DFT results

Formula  Symmetry  Case  Theory  Remark  Result
a free-standing (211) film of 5 cation layers cut from antipolar orthorhombic (Pbca) HfO2  -  indexed on a 10.0 × 5.2 × 5.0 Å cell, in-plane lattice relaxed, with areas as cut, bare  one-shot HSE06 on r²SCAN+rVV10 orbitals and geometries  not checked against measurements; the k-mesh can miss a band edge  mean IE of the two faces 7.89 eV; electron affinity averaged over both surfaces 2.33 eV; calculated bandgap (counting any surface states) 5.57 eV
hexagonal Ca1 In2  P63/mmc  r2SCAN-relaxed structure  r²SCAN + Boltzmann transport with a constant mean free path  this method missed its lab check; the mean Hall coefficient's sign depends on the scattering that is assumed; the bands' parts of the mean Hall coefficient nearly cancel, so unequal scattering could change even its sign; so anisotropic that a polycrystal's value can lie far from the mean  low-field Hall coefficient R_0 for H ∥ a at T = 295 K -1.96 ×10⁻¹⁰ m³/C; weak-field ordinary Hall constant at 295 K for a c-axis field (positive if hole-like) -13.9 ×10⁻¹⁰ m³/C; ordinary Hall coefficient R_0 in the weak-field limit at 295 K, averaged over directions (negative for electron-like carriers) -5.93 ×10⁻¹⁰ m³/C
In-substituted AlN in the layered hexagonal phase, kept flat, with In at 33.3% cation-site occupancy  -  pinned to the wurtzite polymorph's (0001) surface mesh, biaxial in-plane strain of +3%, cation disorder from a single Al32In16N48 SQS  GGA-PBEsol  not checked against measurements  relative energy with respect to the wurtzite film 308.7 meV per formula unit
amorphous In-Ga-Zn oxide (In:Ga:Zn = 4:2:3)  -  O atom (bonded to 1 Ga and 2 Zn at 1.82 to 1.98 Å), defect-free, quenched sample 5  LAK on r²SCAN geometries  such values missed their lab check; a learned potential made the glass  C_Q (e²qQ/h) of ¹⁷O 5.78 MHz
an adatom of O on free-standing monolayer MoSi2N4  -  -  rev-vdW-DF2  not checked against measurements  binding energy of the free neutral atom to the sheet (positive if bound) 2.50 eV
CF2Br → CF2 + Br (gas phase)  -  -  PBE0-D3(BJ)//ωB97X-D3(BJ)  not checked against measurements  bond dissociation energy D_0 1.73 eV
a 5-atom Ti cluster on monolayer WSe2  -  unreacted with the surface  rev-vdW-DF2  the same calculation in r2SCAN+rVV10 missed its lab check; rests on an intact structure that is metastable against reacting with the surface  energy of the heaped or upright form less the flat-lying form -0.85 eV
c-Si  -  Au_Si-B_Si complex, charge +1, spin 1/2, about C3v symmetry, nucleus: Au with 1 B at 2.23 Å and 3 Si at 2.51 Å, part of the defect, 2.23 Å from the atom with the most spin  DD-PBE0 on HSE06 geometries  sensitive to the k-mesh  spin-up minus spin-down electron count in the atom's Voronoi cell 0.121 electrons
gas-phase reaction InMe2I → InMe2 + I  -  -  a collision-limit estimate on CCSD(T)//PBE0-D3(BJ)  not checked against measurements  upper-bound log10 k(p→∞) at 200 °C, with k in s⁻¹ -17.4; upper-bound log10 k(p→∞) at 300 °C, with k in s⁻¹ -11.4; upper-bound log10 k(p→∞) at 400 °C, with k in s⁻¹ -7.2
aqueous-phase rupture of the Ge–O linkage in Ge(OH)3-OSiH3, a cluster mimicking the oxide on SiGe, by the OH⁻ anion  -  explicit solvation by 3 further H2O, 1 mol dm⁻³ etchant, by an associative mechanism  PBE0-D3(BJ)/SMD//B3LYP-D4  this method missed its lab check  Gibbs free energy barrier at 25 °C (largest rise from the reactants or any preceding minimum) 30.3 kJ mol⁻¹; log10 of the per-bond transition state theory rate in s⁻¹ at 25 °C in 1 M etchant 7.5
(0001)-oriented LaF3 surface  -  reaction La* + 3 F* + 2 SiBr4(g) → La vacancy + LaFBr2(g) + 2 SiFBr3(g) at a top La atom (originally bonded to 9 F), 1.33 nm^2 surface supercell  ωB97M-V//r²SCAN+rVV10  r2SCAN+rVV10 missed its lab check on which materials etch  energy of the overall reaction per atom removed 5.34 eV
aqueous cleavage of the Si-O bond of Si((CH2)3NH2)(OH)2-OSiH3 (a cluster model of a low-k film or a silane's monolayer) by HF2⁻  -  explicit solvation by 3 further H2O, 1 mol dm⁻³ etchant, by an associative mechanism  ωB97M-V/SMD//B3LYP-D4  this method missed its lab check  gas-phase electronic contribution to ΔG‡ at 25 °C -10.9 kJ mol⁻¹; continuum solvation term of the activation Gibbs energy ΔG‡ at 25 °C 61.5 kJ mol⁻¹; contribution of the zero-point energy change to the free energy of activation at 25 °C -2.2 kJ mol⁻¹; thermal enthalpy contribution to the Gibbs free energy of activation at 25 °C -1.8 kJ mol⁻¹; entropy correction (-TΔS) to the Gibbs activation energy at 25 °C 5.0 kJ mol⁻¹
product complex of the gas-phase protolysis Ir(EtCp)(cod) + N2H4 → Ir(NH2NH)(cod) + EtCpH  -  singlet; EtCpH: 1-ethylcyclopentadiene, cod: 1,5-cyclooctadiene  PBE0-D3(BJ)//ωB97X-D3(BJ)  not checked against measurements  enthalpy relative to the separated reactants at 298 K 61.2 kJ mol⁻¹
gas-phase dissociative ionization e⁻ + AlMe(hfac) → AlMe⁺ + hfac + 2 e⁻  -  hfac: hexafluoroacetylacetonato  B2GP-PLYP-D3(BJ)//ωB97X-D3(BJ)  not checked against measurements  thermochemical threshold E_th(0 K) 13.08 eV
zinc-blende GaAs  F-43m  Ni on Ga's site, net spin 3 μB at charge 0 and 2 μB at charge -1  DD-r²SCAN  such barriers missed their lab check, and real ones can be far lower  E_b (Marcus), electron capture, q = 0 1.67 eV; Marcus-theory energy barrier to hole capture, initial charge -1 0.02 eV
cubic C  Fd-3m  Cl_C, charge -2, spin 1/2, about Cs symmetry, nucleus: C with 4 C at 1.53 to 1.55 Å, 2.35 Å from the atom with the most spin  r²SCAN on HSE06 geometries  in a test radical the isotropic part was over 25% off the all-electron value  isotropic ¹³C hyperfine coupling constant 18.2 MHz; axial component b of the carbon-13 hyperfine tensor (A∥ = a + 2b) 1.26 MHz